DFT results

At the DFT (PBE) level, a (10-10) film of Al6C3SeS2 (about 10 Å thick ({11-20} on the underlying hexagonal axes), with Ga for the outermost Al) shows a valence band maximum below the vacuum level of 4.93 eV. When SiO2 (amorphous) is measured, the ionisation energy is 9.4 eV. According to DFT (PBE), the α-quartz silicon dioxide (0001) surface (5.5-Å-thick slab) has a valence band maximum below the vacuum level of 8.25 eV. According to DFT (PBEsol), the tetragonal tungstic oxide (100) surface (space group P4/ncc) (5.2-Å-thick slab) has a valence band maximum below the vacuum level of 8.35 eV. According to rSCAN, the (100) surface of BaCu2S2 (space group I4/mmm) (3.9 Å film) has a valence band maximum below the vacuum level of 2.22 eV. At the HSE06 hybrid DFT level, a sheet of HfSSe (space group P3m1) (1 layer thick) (remark: doubtful) shows a valence band maximum below the vacuum level of 6.28 eV. At the PBEsol+D3(BJ) level, a sheet of Bi₂Te₂Se (remark: doubtful) shows a valence band maximum below the vacuum level of 5.88 eV. According to HSE06@PBE, a sheet of MgCdHg2Br8 has a valence band maximum below the vacuum level of 7.83 eV. At the MS2 level, the 2H-carborundum (101̄0) surface (H-terminated 13.3 Å slab) shows a valence band maximum below the vacuum level of 5.20 eV. According to PBE0@PBE, the Al₃BP₄ (010) surface (space group Cm) (9.3-Å-thick slab) has a valence band maximum below the vacuum level of 6.27 eV. According to HSE06 hybrid DFT, the In₃P₂As (112̄0) surface (space group P3m1) (8.3-Å-thick slab) has a valence band maximum below the vacuum level of 5.52 eV. According to DFT (PBEsol), a (11-20) film of aluminium nitride (approximately 11 Å thick, with Ga on the outermost Al sites) has a valence band maximum below the vacuum level of 6.11 eV. At the HSE06 hybrid DFT level, a sheet of WSSe (remark: doubtful) shows a valence band maximum below the vacuum level of 5.51 eV. According to DFT (PBEsol), the (10-10) surface of Pb6S5Se (space group P-3m1) (3.6 Å film) has a valence band maximum below the vacuum level of 4.56 eV. According to DFT-LDA, the Al₂GaInSb₄ (010) surface (space group Cm) (4.4-Å-thick slab) has a valence band maximum below the vacuum level of 5.17 eV. According to DFT (PBEsol), a sheet of SnNiO₂ has a valence band maximum below the vacuum level of 4.20 eV. According to DFT (PBE), the Ga₂NP (100) surface (space group Pmn2₁) (5.2-Å-thick slab) has a valence band maximum below the vacuum level of 5.44 eV. According to r2SCAN+rVV10, a sheet of GeSb2SeTe3 (space group R3m) (1 layer) (remark: doubtful) has a valence band maximum below the vacuum level of 4.67 eV. According to PBE0@PBE, a sheet of Sn₂ZrS₃Se₃ (space group Cm) (N = 2 layers) (remark: doubtful) has a valence band maximum below the vacuum level of 6.63 eV. At the DFT (PBEsol) level, the ordered Ga₀.₂Al₀.₈As (100) surface (space group Imm2) (8.1-Å-thick slab) shows a valence band maximum below the vacuum level of 5.32 eV. At the HSE06@PBE level, the (11-20) surface of CdHgZn2S4 (space group P3m1) (5.9 Å film) shows a valence band maximum below the vacuum level of 6.70 eV. Measurements on GaSe (phase not stated) find an ionisation energy of 5.4 eV. According to PBE0@PBE, a sheet of β-gallium(II) selenide (space group P6₃/mmc) (N = 3 layers) has a valence band maximum below the vacuum level of 6.04 eV. According to DFT-LDA, the Ruddlesden-Popper ZrBa₂S₄ (100) surface (12.3-Å-thick slab) has a valence band maximum below the vacuum level of 4.73 eV. According to DFT-LDA, a sheet of Si₂Ge₂H (F substitution at the outermost H sites) has a valence band maximum below the vacuum level of 7.56 eV. At the HSE06 hybrid DFT level, the ordered AlP₀.₅As₀.₅ (100) surface (space group P4̄m2) (17.9-Å-thick slab) shows a valence band maximum below the vacuum level of 5.93 eV. According to DFT (PBEsol), a sheet of InSb₃Se₃S₃ (remark: doubtful) has a valence band maximum below the vacuum level of 5.24 eV. In the lab, In2O3 (Ia-3) shows an ionisation energy of 8.15 eV. At the DFT (PBE) level, the rhombohedral indium sesquioxide (0001) surface (19.3-Å-thick slab) shows a valence band maximum below the vacuum level of 6.34 eV. Measurements on MgO (Fm-3m) find an ionisation energy of 6.7 eV (MIES). According to r2SCAN+rVV10, the magnesia (110) surface (9.0-Å-thick slab) has a valence band maximum below the vacuum level of 4.92 eV. At the DFT (PBEsol) level, the Al₂GaInP₄ (112̄0) surface (space group R3m) (9.8-Å-thick slab) shows a valence band maximum below the vacuum level of 5.50 eV. According to r2SCAN+D3(BJ)-ATM, a sheet of SnPtSe4 (space group C2/m) (2 layers) has a valence band maximum below the vacuum level of 5.69 eV. According to LAK, the (100) surface of Ag3PS4 (space group Pmn21) (7.5 Å film) has a valence band maximum below the vacuum level of 5.98 eV. At the HSE06@PBE level, the (010) surface of Ge2STe (space group Cm) (6.0 Å film) shows a valence band maximum below the vacuum level of 4.99 eV. According to DFT-LDA, a sheet of BiSb3Te6 (space group Pm) (2 layers) has a valence band maximum below the vacuum level of 5.00 eV.